| Crystal | Symmetry | System | Theory | Remark | Result |
|---|---|---|---|---|---|
| MgZr$_{2}$As$_{2}$ | P4/mbm | - | PBEsol | - | average DOS within approximately ±0.4 eV of the Fermi level 0.557 states/eV per atom |
| MoVS$_{3}$Se | Pmm2 | - | optB86b-vdW | - | average DOS within approximately ±0.4 eV of the Fermi level 0.555 states/eV per atom |
| MgHf3N | Cmcm | As substituting for N, 25% As | PBEsol | - | average DOS within approximately ±0.4 eV of the Fermi level 0.579 states/eV per atom |
| NbW$_{3}$Se$_{4}$Te$_{4}$ | P3m1 | bismuth at the tungsten position (BiW) (site 2 of 3), substituted fraction x = 1/9 | OFR2 | - | average DOS within approximately ±0.4 eV of the Fermi level 0.382 states/eV per atom |
| CaPtSn | P31m | neutral C interstitial, 27-atom cell | LDA | - | average DOS within approximately ±0.4 eV of the Fermi level 0.482 states/eV per atom |
| GeSiC | P1 | neutral silicon-on-carbon antisite (SiC) (site 4 of 4), 48-atom supercell | PBEsol | - | average DOS within approximately ±0.4 eV of the Fermi level 0.154 states/eV per atom |
| antiperovskite Co$_{3}$CuN | - | neutral copper vacancy defect (VCu), 35-atom supercell | PBEsol | - | average DOS within approximately ±0.4 eV of the Fermi level 1.132 states/eV per atom; spin polarisation near the Fermi level -50.89 %; total spin magnetic moment of the cell 27.98 μ_B; largest on-site spin moment 1.298 μ_B |
| Ca$_{3}$Pt$_{7}$Al$_{2}$ | C2/m | neutral calcium vacancy defect (VCa) (16-fold site), 36-atom supercell | PBEsol | doubtful: a label or description may not fit the structure that was computed | average DOS within approximately ±0.4 eV of the Fermi level 0.458 states/eV per atom |